Calculated properties

Compound  Space group  System  Method  Remark  WF [eV]  lab value
TiNiSi2  #31  (100) slab, 3.8 Å thick layer  DFT-PBEsol  -  4.7  -
C54 titanium disilicide  -  (001) slab, 10.6 Å thick layer  DFT-r2SCAN  -  3.7  TiSi2 (Fddd): work function 3.95 eV
ZrSnS2Se2  #6  free-standing 2D crystal, 3L  PBE+D3(BJ)  doubtful  6.0  -
Co2Al  #164  (11-20) slab, 5.9 Å thick layer  DFT-r2SCAN  -  4.9  -
chromous fluoride (CrF2)  #14  (010) slab, 4.6 Å thick layer  DFT-PBEsol  -  4.9  -
C11b tungsten silicide  -  (001) slab, 15.6 Å thick layer  optB88-vdW  -  4.7  WSi2 (I4/mmm): work function 4.7 eV (300 K)
Ta2NbC3  I4/mmm  (110) surface, 8.9 Å film  PW91  -  3.4  -
TiW2  Fmmm  (001) surface, 20.0 Å film  DFT-PBEsol  -  5.1  -
ThCr2Si2-type BaRu2As2  #139  (101) slab, 11.9 Å thick layer  DFT-PBE  -  4.2  -
W2Mo  #139  (001) slab, 18.9 Å thick layer  BLYP  -  3.2  -
NbSeTe  P63mc  sheet, 2 layers  DFT (LDA)  doubtful  5.3  -
NiSi  Pmmn  (010) surface, 9.8 Å film  DFT-PBEsol  -  5.0  NiSi (Pnma): work function 4.84 eV (approximate value)
MgAl  -  film with its surfaces parallel to the (11-20) planes, parent-cubic {110} orientation, thickness of about 9 Å, with replacement of the outermost magnesium by indium  DFT (LDA)  -  4.3  -
AlB2-type magnesium diboride  #191  (11-20) slab, 6.2 Å thick layer  DFT-PBEsol  -  4.4  -
BiInAsSb  #160  (11-20) slab, 8.2 Å thick layer  DFT (LDA)  -  4.3  -
CoCu3Sn4  #164  (10-10) slab, 3.5 Å thick layer  DFT-PBEsol  -  4.4  -